First-principles data

When TiW2NbO8 (Imm2, #44) is calculated with PBEsol+DMFT, the largest screened d-shell local moment in the paramagnetic phase is 0.099 Bohr magnetons, the largest equal-time local magnetic moment of any d shell is 1.421 Bohr magnetons and the m*/m_band is 1.038. We ran PBEsol+DMFT on HfCo8 (I4/mmm) and found that its largest screened d-shell local moment in the paramagnetic phase is 0.635 Bohr magnetons and its largest equal-time local magnetic moment of any d shell is 1.552 Bohr magnetons. We ran PBEsol+DMFT on ZrRuFeSn (F-43m, #216) and found that its largest screened d-shell local moment in the paramagnetic phase is 0.175 Bohr magnetons, its largest equal-time local magnetic moment of any d shell is 1.719 Bohr magnetons and its m*/m_band is 1.461. We ran PBEsol+DMFT on the neutral oxygen vacancy in RhPdO2 delafossite (periodic cell with 28 atoms) and found that its largest screened d-shell local moment in the paramagnetic phase is 0.131 Bohr magnetons and its largest equal-time local magnetic moment of any d shell is 1.146 Bohr magnetons. When Co4PdSe8 (I-4m2) is calculated with PBEsol+DMFT, the largest screened d-shell local moment in the paramagnetic phase is 0.074 Bohr magnetons and the largest equal-time local magnetic moment of any d shell is 1.371 Bohr magnetons. When Mn3Si (Fm-3m) is calculated with PBEsol+DMFT, the largest screened d-shell local moment in the paramagnetic phase is 2.233 Bohr magnetons and the largest equal-time local magnetic moment of any d shell is 2.705 Bohr magnetons. When a neutral Li vacancy in NaLiMnS2 (P1) (30-atom cell) is calculated with PBEsol+DMFT, the largest screened d-shell local moment in the paramagnetic phase is 4.694 Bohr magnetons and the largest equal-time local magnetic moment of any d shell is 4.729 Bohr magnetons. We ran PBEsol+DMFT on Ti3IrO (Cmcm, #63) and found that its largest screened d-shell local moment in the paramagnetic phase is 0.133 Bohr magnetons and its largest equal-time local magnetic moment of any d shell is 1.594 Bohr magnetons. When NbWV2S8 (Imm2, #44) is calculated with PBEsol+DMFT, the largest screened d-shell local moment in the paramagnetic phase is 0.542 Bohr magnetons and the largest equal-time local magnetic moment of any d shell is 1.830 Bohr magnetons. We ran PBEsol+DMFT on inverse Heusler Mn2CoSi (F-43m) and found that its largest screened d-shell local moment in the paramagnetic phase is 2.768 Bohr magnetons and its largest equal-time local magnetic moment of any d shell is 3.098 Bohr magnetons. When MgNi2O4 (Cmcm, #63) is calculated with PBEsol+DMFT, the largest screened d-shell local moment in the paramagnetic phase is 0.834 Bohr magnetons and the largest equal-time local magnetic moment of any d shell is 1.410 Bohr magnetons. When the neutral titanium vacancy (site 2 of 2) in WTi2IrO8 (Cmm2, #35) (periodic cell with 24 atoms) is calculated with PBEsol+DMFT, the largest screened d-shell local moment in the paramagnetic phase is 0.019 Bohr magnetons and the largest equal-time local magnetic moment of any d shell is 1.182 Bohr magnetons. We ran PBEsol+DMFT on Ba4CrCuF12 (C2/m, #12) and found that its largest screened d-shell local moment in the paramagnetic phase is 2.923 Bohr magnetons and its largest equal-time local magnetic moment of any d shell is 3.002 Bohr magnetons. We ran PBEsol+DMFT on Nb11CuO12 (I4/mmm, #139) and found that its largest screened d-shell local moment in the paramagnetic phase is 0.102 Bohr magnetons and its largest equal-time local magnetic moment of any d shell is 1.578 Bohr magnetons. When Ga substituting for Ge in MnCo2Ge (Fm-3m) (1 in 8) is calculated with PBEsol+DMFT, the largest screened d-shell local moment in the paramagnetic phase is 3.398 Bohr magnetons and the largest equal-time local magnetic moment of any d shell is 3.580 Bohr magnetons. When antiperovskite MgCo3C is calculated with PBEsol+DMFT, the largest screened d-shell local moment in the paramagnetic phase is 0.378 Bohr magnetons and the largest equal-time local magnetic moment of any d shell is 1.436 Bohr magnetons. We ran PBEsol+DMFT on NbRh (P4/mmm, #123) and found that its largest screened d-shell local moment in the paramagnetic phase is 0.136 Bohr magnetons and its largest equal-time local magnetic moment of any d shell is 1.728 Bohr magnetons. When Ti2FeIr (Fm-3m) is calculated with PBEsol+DMFT, the largest screened d-shell local moment in the paramagnetic phase is 0.904 Bohr magnetons and the largest equal-time local magnetic moment of any d shell is 1.877 Bohr magnetons. When the (110) face of MnSn4Te5 (I4, #79) (d_slab = 6.9 Å) is calculated with PBEsol+DMFT (remark: not the ground state), the largest screened d-shell local moment in the paramagnetic phase is 4.796 Bohr magnetons and the largest equal-time local magnetic moment of any d shell is 4.818 Bohr magnetons. When a tantalum-on-vanadium substitution in BaRuV2O8 (P-3m1, #164) (1 in every 6 substituted) is calculated with PBEsol+DMFT, the largest screened d-shell local moment in the paramagnetic phase is 1.633 Bohr magnetons and the largest equal-time local magnetic moment of any d shell is 2.026 Bohr magnetons. We ran PBEsol+DMFT on Ca2Pd3Sb2 (C2/m) and found that its largest screened d-shell local moment in the paramagnetic phase is 0.014 Bohr magnetons and its largest equal-time local magnetic moment of any d shell is 0.610 Bohr magnetons. When MnFeGe (Pmmn) is calculated with PBEsol+DMFT, the largest screened d-shell local moment in the paramagnetic phase is 3.024 Bohr magnetons and the largest equal-time local magnetic moment of any d shell is 3.298 Bohr magnetons. When FeCr2S4 (C2/m) is calculated with PBEsol+DMFT, the largest screened d-shell local moment in the paramagnetic phase is 0.829 Bohr magnetons, the largest equal-time local magnetic moment of any d shell is 2.132 Bohr magnetons and the m*/m_band is 1.882. When Co2FeIn (Immm, #71) is calculated with PBEsol+DMFT, the largest screened d-shell local moment in the paramagnetic phase is 2.652 Bohr magnetons and the largest equal-time local magnetic moment of any d shell is 2.833 Bohr magnetons.